* Ni4Pd, thin (110)-oriented layer, roughly 8 Å in thickness, a {210} face of the cubic parent, outermost nickel substituted with platinum: HSEsol calculated bandgap 0.00 eV
* Zn3Hg2SeTe4 in Cm, sulfur-on-tellurium substitution (site 3 of 4), on 1 of 12 sublattice sites: r²SCAN substitution energy E_sub -0.21 eV
* Sc5SnBi4 in I4/m, (001) surface, 8.9 Å film: MACE-MPA-0 (machine-learned potential) γ_surf 0.50 J/m²
* La6C2BiSb in Fm-3m: MACE-MPA-0 (machine-learned potential) V/N 27.3 Å³/atom
* RuIrCu2Al8 in P422, Ag substituting for Cu (next to 8 Al and 2 Ru), 1 in 8: rev-vdW-DF2 DOS within ~0.4 eV of EF 0.447 states/eV per atom
* GaCuLaCa in F-43m: PBEsol DOS within ~0.2 eV of EF 0.675 states/eV per atom, average electron speed at the Fermi level 4.433 10⁵ m/s, G_VRH 26.27 GPa, modulus of elasticity (Hill average) 67.64 GPa, elastic stiffness c11 77.27 GPa, elastic stiffness c12 40.87 GPa
* Sn2GeSi9 in P1, phosphorus-on-tin substitution (next to 2 Ge and 2 Si), on 1 of 4 sublattice sites: SCAN (remark: doubtful: it includes the strain energy of another functional's geometry) substitution energy E_sub -0.09 eV
* AuCr4GeC2 in P-6m2: MACE-MPA-0 (machine-learned potential) bulk modulus B 158 GPa